HfZrW4Mo2C6 (Pm) by r²SCAN => heat of formation -0.32 eV atom⁻¹
Y5HfZn6 (Immm) by PET-MAD-S 1.6 (machine-learned potential) => heat of formation -0.34 eV atom⁻¹
Sn3S2SeTe3 (R3) by LDA (remark: doubtful: it includes the strain energy of another functional's geometry) => heat of formation -0.20 eV atom⁻¹
Ge4SnSe2Te3 (R3m) by BEEF-vdW (remark: doubtful: it includes the strain energy of another functional's geometry) => heat of formation -0.16 eV atom⁻¹
Ti2TaMoC3 (P-1), P-1 order with 60% unlike pairs by LDA (remark: doubtful: it includes the strain energy of another functional's geometry) => heat of formation -0.69 eV atom⁻¹
PtCuGaAl (F-43m) by r²SCAN => heat of formation -0.49 eV atom⁻¹
MgLaCu2 (Fm-3m) by RPA@r²SCAN (remark: doubtful: it includes the strain energy of another functional's geometry) => heat of formation -0.14 eV atom⁻¹
AgCuSe (P63/mmc) by HSE (remark: doubtful: it includes the strain energy of another functional's geometry) => heat of formation -0.14 eV atom⁻¹
Ba2CoLiN (P4/mmm) by PET-OMat-S (machine-learned potential) => heat of formation -0.21 eV atom⁻¹
HgAlSbS (R3m) by SCAN (remark: doubtful: it includes the strain energy of another functional's geometry) => heat of formation -0.34 eV atom⁻¹
Mn5Ga3 (I4/mcm) by r²SCAN => heat of formation -0.16 eV atom⁻¹
Cu7Ag2 (P-31m) by r²SCAN => heat of formation 0.10 eV atom⁻¹
AgInSiSe4 (I-4) by WC => heat of formation -0.40 eV atom⁻¹
CoPtIr2Si5 (P3m1) by HSE (remark: doubtful: it includes the strain energy of another functional's geometry) => heat of formation -0.43 eV atom⁻¹
PtNi2CuAl4 (P4mm) by vdW-DF-cx (remark: doubtful: it includes the strain energy of another functional's geometry) => heat of formation -0.58 eV atom⁻¹
PdTeI2 (P21/m) by rev-vdW-DF2 => heat of formation -0.47 eV atom⁻¹